| Crystal | Symmetry | Theory | Result |
|---|---|---|---|
| BaPdSiSn2 | #107 | r2SCAN | 5p orbital population per Ba atom (occupied states) 6.0; barium 5p band centre (filled states only, Fermi level at zero) -13.62 eV; 4d orbital population per Pd atom (occupied states) 9.4; palladium 4d band centre (filled states only, Fermi level at zero) -3.50 eV; 5s orbital population per Sn atom (occupied states) 1.6; tin 5s band centre (filled states only, Fermi level at zero) -7.07 eV |
| fingerite (Cu11O26V6) | - | r2SCAN | 3d orbital population per Cu atom (occupied states) 9.2; Cu 3d-band center vs. VBM (occupied states) -2.10 eV; 3d orbital population per V atom (occupied states) 3.0; V 3d-band center vs. VBM (occupied states) -3.97 eV; 2p orbital population per O atom (occupied states) 4.9; O 2p-band center vs. VBM (occupied states) -3.54 eV |
| InMg4Sn | #123 | r2SCAN | 5p orbital population per Sn atom (occupied states) 4.5; tin 5p band centre (filled states only, Fermi level at zero) -2.22 eV |
| Br3H3STe | #1 | r2SCAN+rVV10 | 1s orbital population per H atom (occupied states) 0.6; H 1s-band center vs. VBM (occupied states) -7.14 eV; 5s orbital population per Te atom (occupied states) 2.0; Te 5s-band center vs. VBM (occupied states) -10.57 eV; 5p orbital population per Te atom (occupied states) 3.5; Te 5p-band center vs. VBM (occupied states) -2.83 eV |